Compound  Symmetry  Theory  Result
IrPt4Rh3  C2/m  r²SCAN  per-atom electron population of the occupied Rh(4d) states 8.2; occupied Rh 4d band center relative to the Fermi level -2.84 eV; per-atom electron population of the occupied Ir(5d) states 7.8; occupied Ir 5d band center relative to the Fermi level -3.42 eV; per-atom electron population of the occupied Pt(5d) states 8.9; occupied Pt 5d band center relative to the Fermi level -3.90 eV
Ag2EuS4Si  I222  r²SCAN  per-atom electron population of the occupied S(3p) states 4.8; centre of gravity of the occupied S 3p states with respect to the top of the valence band -4.46 eV
Y6Al2CO  Fm-3m  r²SCAN  per-atom electron population of the occupied Y(4d) states 2.0; occupied Y 4d band center relative to the Fermi level -2.22 eV; per-atom electron population of the occupied Al(3p) states 2.5; occupied Al 3p band center relative to the Fermi level -1.72 eV; per-atom electron population of the occupied C(2p) states 3.3; occupied C 2p band center relative to the Fermi level -2.66 eV
LaPt2Si2Y  P-3m1  r²SCAN  per-atom electron population of the occupied Pt(5d) states 8.9; occupied Pt 5d band center relative to the Fermi level -3.82 eV; per-atom electron population of the occupied Si(3p) states 3.0; occupied Si 3p band center relative to the Fermi level -2.93 eV
AsBi2HO6  Cm  r²SCAN  per-atom electron population of the occupied As(4s) states 0.6; centre of gravity of the occupied As 4s states with respect to the top of the valence band -9.11 eV; per-atom electron population of the occupied As(4p) states 1.2; centre of gravity of the occupied As 4p states with respect to the top of the valence band -5.31 eV; per-atom electron population of the occupied O(2p) states 5.0; centre of gravity of the occupied O 2p states with respect to the top of the valence band -2.74 eV
Ga2MgNiPt4  P4/mmm  r²SCAN  per-atom electron population of the occupied Ni(3d) states 8.9; occupied Ni 3d band center relative to the Fermi level -1.34 eV; per-atom electron population of the occupied Pt(5d) states 9.1; occupied Pt 5d band center relative to the Fermi level -3.78 eV; per-atom electron population of the occupied Ga(4s) states 1.2; occupied Ga 4s band center relative to the Fermi level -7.68 eV
C3Mo2V2  C2/m  r²SCAN  per-atom electron population of the occupied V(3d) states 3.8; occupied V 3d band center relative to the Fermi level -3.45 eV; per-atom electron population of the occupied Mo(4d) states 5.1; occupied Mo 4d band center relative to the Fermi level -3.80 eV; per-atom electron population of the occupied C(2p) states 3.2; occupied C 2p band center relative to the Fermi level -5.19 eV
BiGe2Sc6Te3  C2/m  r²SCAN  per-atom electron population of the occupied Sc(3d) states 1.8; occupied Sc 3d band center relative to the Fermi level -2.48 eV; per-atom electron population of the occupied Ge(4s) states 1.5; occupied Ge 4s band center relative to the Fermi level -8.52 eV; per-atom electron population of the occupied Ge(4p) states 3.5; occupied Ge 4p band center relative to the Fermi level -2.07 eV
HfIrRhY  F-43m  r²SCAN  per-atom electron population of the occupied Ir(5d) states 8.0; occupied Ir 5d band center relative to the Fermi level -3.29 eV
NdO4Ta  P2_1/c  r²SCAN  per-atom electron population of the occupied Nd(5d) states 1.1; centre of gravity of the occupied Nd 5d states with respect to the top of the valence band -2.44 eV; per-atom electron population of the occupied Ta(5d) states 2.3; centre of gravity of the occupied Ta 5d states with respect to the top of the valence band -3.43 eV; per-atom electron population of the occupied O(2p) states 4.9; centre of gravity of the occupied O 2p states with respect to the top of the valence band -1.91 eV
LaMg10Sr  Pmmm  r²SCAN  per-atom electron population of the occupied La(5d) states 3.0; occupied La 5d band center relative to the Fermi level -1.16 eV; per-atom electron population of the occupied La(4f) states 0.1; occupied La 4f band center relative to the Fermi level -0.82 eV
Ca3RuO6  R-3  r²SCAN  per-atom electron population of the occupied Ru(4d) states 5.4; occupied Ru 4d band center relative to the Fermi level -4.83 eV; per-atom electron population of the occupied O(2p) states 5.1; occupied O 2p band center relative to the Fermi level -2.44 eV
F8K2PaTl  I-4m2  r²SCAN  per-atom electron population of the occupied K(3p) states 6.0; centre of gravity of the occupied K 3p states with respect to the top of the valence band -10.74 eV; per-atom electron population of the occupied Tl(6s) states 1.9; centre of gravity of the occupied Tl 6s states with respect to the top of the valence band -1.46 eV; per-atom electron population of the occupied Tl(6p) states 0.4; centre of gravity of the occupied Tl 6p states with respect to the top of the valence band -3.25 eV
CrPd9Te2  P4/mmm  r²SCAN  per-atom electron population of the occupied Te(5p) states 3.8; occupied Te 5p band center relative to the Fermi level -5.40 eV
B3Ba7BrO13Si  P6_3mc  r²SCAN  per-atom electron population of the occupied O(2p) states 5.2; centre of gravity of the occupied O 2p states with respect to the top of the valence band -2.26 eV; per-atom electron population of the occupied Br(4p) states 5.7; centre of gravity of the occupied Br 4p states with respect to the top of the valence band -1.86 eV
Cs2Pu3O6  C2/m  r2SCAN+U  per-atom electron population of the occupied Cs(5p) states 5.9; centre of gravity of the occupied Cs 5p states with respect to the top of the valence band -10.08 eV; per-atom electron population of the occupied Pu(6d) states 1.3; centre of gravity of the occupied Pu 6d states with respect to the top of the valence band -4.40 eV; per-atom electron population of the occupied Pu(5f) states 5.1; centre of gravity of the occupied Pu 5f states with respect to the top of the valence band -1.29 eV
CeAm2Po3  Immm  r2SCAN+rVV10  per-atom electron population of the occupied Am(5f) states 6.9; occupied Am 5f band center relative to the Fermi level -0.90 eV; per-atom electron population of the occupied Po(6p) states 4.3; occupied Po 6p band center relative to the Fermi level -3.65 eV
B6O18Sr7Zr  R-3  r²SCAN  per-atom electron population of the occupied Zr(4d) states 1.8; centre of gravity of the occupied Zr 4d states with respect to the top of the valence band -4.01 eV; per-atom electron population of the occupied B(2p) states 1.1; centre of gravity of the occupied B 2p states with respect to the top of the valence band -3.97 eV; per-atom electron population of the occupied O(2p) states 5.1; centre of gravity of the occupied O 2p states with respect to the top of the valence band -2.34 eV
Ag6MgZn12  R-3m  r²SCAN  per-atom electron population of the occupied Ag(4d) states 9.9; occupied Ag 4d band center relative to the Fermi level -5.39 eV; per-atom electron population of the occupied Zn(3d) states 10; occupied Zn 3d band center relative to the Fermi level -7.85 eV
CsCl-type LaTl  -  r²SCAN  per-atom electron population of the occupied La(5d) states 2.1; occupied La 5d band center relative to the Fermi level -1.71 eV; per-atom electron population of the occupied La(4f) states 0.1; occupied La 4f band center relative to the Fermi level -1.07 eV; per-atom electron population of the occupied Tl(6s) states 1.4; occupied Tl 6s band center relative to the Fermi level -6.59 eV
O11Sr4Zr4  P1  r²SCAN  per-atom electron population of the occupied Zr(4d) states 1.9; centre of gravity of the occupied Zr 4d states with respect to the top of the valence band -6.05 eV; per-atom electron population of the occupied O(2p) states 5.1; centre of gravity of the occupied O 2p states with respect to the top of the valence band -5.26 eV
C18H20N2NiO4  P-1  r2SCAN+rVV10  per-atom electron population of the occupied N(2p) states 3.3; centre of gravity of the occupied N 2p states with respect to the top of the valence band -6.60 eV; per-atom electron population of the occupied H(1s) states 0.6; centre of gravity of the occupied H 1s states with respect to the top of the valence band -6.10 eV; per-atom electron population of the occupied Ni(3d) states 8.5; centre of gravity of the occupied Ni 3d states with respect to the top of the valence band -1.54 eV
gamma-CaO6P2  -  r²SCAN  per-atom electron population of the occupied P(3p) states 1.1; centre of gravity of the occupied P 3p states with respect to the top of the valence band -5.32 eV; per-atom electron population of the occupied O(2p) states 5.1; centre of gravity of the occupied O 2p states with respect to the top of the valence band -2.55 eV
Pt5Rh3  P4/mmm  r²SCAN  per-atom electron population of the occupied Rh(4d) states 8.1; occupied Rh 4d band center relative to the Fermi level -2.90 eV; per-atom electron population of the occupied Pt(5d) states 8.9; occupied Pt 5d band center relative to the Fermi level -3.62 eV
Ga2Y  I4_1/amd  r²SCAN  per-atom electron population of the occupied Y(4d) states 2.0; occupied Y 4d band center relative to the Fermi level -1.96 eV; per-atom electron population of the occupied Ga(4s) states 0.9; occupied Ga 4s band center relative to the Fermi level -7.22 eV; per-atom electron population of the occupied Ga(4p) states 2.4; occupied Ga 4p band center relative to the Fermi level -2.83 eV
AsP2Ru3Sc3  P-62m  r²SCAN  per-atom electron population of the occupied As(4p) states 3.4; occupied As 4p band center relative to the Fermi level -5.32 eV; per-atom electron population of the occupied P(3p) states 3.9; occupied P 3p band center relative to the Fermi level -4.34 eV
Ba3CeN6Th2  C2/m  r²SCAN  per-atom electron population of the occupied Ba(5p) states 5.9; centre of gravity of the occupied Ba 5p states with respect to the top of the valence band -12.83 eV; per-atom electron population of the occupied Ce(5d) states 1.8; centre of gravity of the occupied Ce 5d states with respect to the top of the valence band -1.91 eV; per-atom electron population of the occupied Ce(4f) states 0.9; centre of gravity of the occupied Ce 4f states with respect to the top of the valence band -0.94 eV
BiBr4Gd3O4  Amm2  r2SCAN+rVV10  per-atom electron population of the occupied Gd(5d) states 1.2; centre of gravity of the occupied Gd 5d states with respect to the top of the valence band -2.61 eV; per-atom electron population of the occupied Gd(4f) states 7.1; centre of gravity of the occupied Gd 4f states with respect to the top of the valence band -2.98 eV; per-atom electron population of the occupied Bi(6s) states 1.8; centre of gravity of the occupied Bi 6s states with respect to the top of the valence band -8.05 eV
MnAmSbO6  P-31c  r2SCAN+U  per-atom electron population of the occupied Mn(3d) states 4.8; centre of gravity of the occupied Mn 3d states with respect to the top of the valence band -5.34 eV; per-atom electron population of the occupied Am(6d) states 1.0; centre of gravity of the occupied Am 6d states with respect to the top of the valence band -4.72 eV; per-atom electron population of the occupied Am(5f) states 6.2; centre of gravity of the occupied Am 5f states with respect to the top of the valence band -0.83 eV
Al2Pd5Pt5  C2/m  r²SCAN  per-atom electron population of the occupied Pd(4d) states 9.3; occupied Pd 4d band center relative to the Fermi level -2.90 eV; per-atom electron population of the occupied Pt(5d) states 9.0; occupied Pt 5d band center relative to the Fermi level -3.15 eV; per-atom electron population of the occupied Al(3p) states 2.1; occupied Al 3p band center relative to the Fermi level -4.60 eV
AsF12Rb6  R-3  r²SCAN  per-atom electron population of the occupied Rb(4p) states 6.0; occupied Rb 4p band center relative to the Fermi level -7.35 eV; per-atom electron population of the occupied As(4s) states 0.6; occupied As 4s band center relative to the Fermi level -10.49 eV; per-atom electron population of the occupied As(4p) states 0.9; occupied As 4p band center relative to the Fermi level -6.58 eV
Ga2Mg3Zn2  Immm  r²SCAN  per-atom electron population of the occupied Zn(3d) states 10; occupied Zn 3d band center relative to the Fermi level -7.85 eV; per-atom electron population of the occupied Ga(4s) states 1.6; occupied Ga 4s band center relative to the Fermi level -6.57 eV; per-atom electron population of the occupied Ga(4p) states 3.5; occupied Ga 4p band center relative to the Fermi level -2.91 eV